First-principles data

| crystal | space group | case | method | remark | result |
|---|---|---|---|---|---|
| MgScYO4 | No. 39 | pressure: 3 GPa | r²SCAN | doubtful | hole mass (harmonic mean over directions) 3.215 m_e |
| InScAl2N4 | P3m1 | at 6 GPa | GGA-PBE | - | lowest optical phonon at the zone centre (negative if imaginary) 80.15 cm⁻¹; mean electronic relative permittivity 5.778 |